Computed values

Compound; System; Method; Remark; Proportion of the CBM wavefunction residing on F [%]; Exchange splitting of the conduction band minimum (minority minus majority spin) [eV]
2H-MoTe2 (space group P63/mmc) with F replacing 1% of the Te atoms (2.6×10²⁰ cm⁻³); bulk layered material, dopants in the neutral charge state, periodically repeated, pristine-host r2SCAN+rVV10 cell, Cs (m) point symmetry at the dopant site, without SOC; TASK on r²SCAN+rVV10 geometries; "not checked against measurements; another form is close in energy, and other methods may prefer it"; 0.3; 0.003